First-principles data

According to r²SCAN+rVV10, Sn 3-mer on clean Si(100) reconstructed p(2×2) with buckled dimers (putative global minimum, unreacted with the surface) (remark: this method missed its lab check) has a binding energy per atom against free atoms (positive if bound) of 3.84 eV.

According to r²SCAN, a S_{O} center in m-hafnia (charge state +2, at the O site coordinated by 3 Hf at 2.04–2.14 Å) has a Bader charge of O (one atom 4.0 Å from the defect's centre) of -1.33 e, a Bader charge of O (one atom 4.1 Å from the defect's centre) of -1.33 e, a Bader charge of O (one atom 4.3 Å from the defect's centre) of -1.33 e and a Bader charge of O (one atom 4.6 Å from the defect's centre) of -1.33 e.

According to rev-vdW-DF2, splitting of chemisorbed CCN into adsorbed C2 and a nitrogen adatom on Si-terminated CoSi2(111) (remark: this method missed its lab check; the surface itself rearranges) has an activation barrier from the adsorbed reactant of 1.16 eV.

According to ωB97M-V//r²SCAN+rVV10, the reaction APTES → SiC9H23NO3(H)* (in which the surface's O-H bond parts, with what it took from the surface in brackets; APTES = (3-aminopropyl)triethoxysilane) on amorphous SiO2 with 4.1 OH/nm² (supercell area of 1.45 nm²) (remark: not checked against measurements; one patch of a glass that a learned potential made; the slab has a lower form) has a reaction energy (from the separated reactants to the adsorbed products) of -1.87 eV.

At the HSE06 on r²SCAN+rVV10 geometries level, a freestanding (111)-oriented monoclinic ZrO2 (P21/c) thin film with a thickness of 4 cation layers (pristine surface) (remark: this method missed its lab check; the k-mesh can miss a band edge) shows an ionisation energy (from the bulk band edge, mean of both faces) of 7.92 eV.

At the HSE06 on r²SCAN geometries level, a Ga atom (neighbours O at 1.85, 1.86, 1.88 and 1.91 Å; nearest metal Ga at 3.00 Å; 4.52 Å from the defect) at an O vacancy (charge +1; the missing O was bonded to 2 Ga and 1 Zn; nearest metals Ga at 1.6 Å, Ga at 1.8 Å, Zn at 2.0 Å, Zn at 3.1 Å and Ga at 3.7 Å) in InGaZnO4 in a low-density amorphous state at 5.24 g/cm³ (remark: a learned potential made the glass; this form is never the stable one in HSE06) shows a net s spin on the atom (in its PAW sphere) of 0.003 electrons, a net p spin on the atom (in its PAW sphere) of 0.004 electrons and a net d spin on the atom (in its PAW sphere) of 0.002 electrons.

At the r²SCAN on r²SCAN+rVV10 geometries level, a C atom (in C3H5O; bonded to 3 H and C) of reacted EtCOOH (split into C3H5O (on Ir and O) and OH (on Ir)) on Ir(111)-(2×2)-O (θ = 1/4, fcc sites) (coverage = 0.98/nm2) (remark: other products may be lower) shows a Bader charge of C (ground state) of 0.00 e.

According to PBE0-D3(BJ)//ωB97X-D3(BJ), the gas-phase dissociative ionization e⁻ + PH(OH) → P(OH)⁺ + H + 2 e⁻ (remark: not checked against measurements) has a thermochemical threshold energy at 0 K of 11.57 eV.

At the harmonic transition-state theory on optB88-vdW//rev-vdW-DF2 level, the elementary step *Zn(C2H5) + *H → *Zn + *C2H6 over Co(0001) (remark: the same calculation in rev-vdW-DF2 missed its lab check on barriers) shows a log10 of the forward rate constant in s⁻¹ (200 °C, per site at unit coverages) of -3.0, a log10 of the forward rate constant in s⁻¹ (300 °C, per site at unit coverages) of -0.2, a log10 of the forward rate constant in s⁻¹ (400 °C, per site at unit coverages) of 1.8 and a log10 of the backward rate constant in s⁻¹ (300 °C, per site at unit coverages) of -1.4.

According to r²SCAN+rVV10, a Si dangling bond (backed by three Si, a centre of the Pb family) near the interface of Si(001)/Si4O5N2 system (0.9 Å into the Si from interface 1, total charge 0, reaction: Si• + HF → Si-F + H) (remark: one path at one site in one model; the released atom ends up bonded, not free; not checked against measurements) has an energy of the initial state relative to the neutral dangling bond alone and HF in the gas of 0.30 eV, an energy of the final state relative to the neutral dangling bond alone and HF in the gas of -0.32 eV and a reaction energy from separated reactants to separated products of 0.64 eV.

At the LAK ΔSCF on r²SCAN geometries level, an In atom (neighbours O at 2.06, 2.09, 2.09 and 2.13 Å; nearest metal Zn at 3.20 Å; 2.48 Å from the defect) at an O vacancy (charge +2; the missing O was bonded to 1 In, 1 Ga and 1 Zn; nearest metals Zn at 2.1 Å, Ga at 2.4 Å, In at 2.5 Å, In at 3.0 Å and Zn at 3.0 Å) in amorphous In-Ga-Zn oxide (In:Ga:Zn = 4:2:3) (remark: not checked against measurements; a learned potential made the glass; without the cell's charged background, about 0.2 eV higher per unit of positive charge) shows a core-level In 3d binding-energy shift (relative to its element's mean in the defect-free film) of 0.55 eV.

According to GGA-PBEsol, polar orthorhombic (Pca21) ZrO2 with Be on 3.12% of the cation sites and compensating vacancies on 1.56% of the O sites (stress-free, one quasi-random Zr31BeO63 cell, uniform polarization reversal with oxygen crossing the cation planes, through Pbcm) (remark: not checked against measurements) has a switching barrier of 136.8 meV per formula unit, an energy of the reversed state relative to the start, with the dopants left in place of 11.3 meV per formula unit and a spontaneous polarization (half the charge switched along c) of 70.8 μC/cm².